First-principles data

| Crystal | Symmetry | System | Theory | Electron affinity [eV] |
|---|---|---|---|---|
| ordered Zr0.5Ti0.5O2 | #31 | (100)-oriented surface, 7.8 Å thick layer | PBEsol | 3.52 |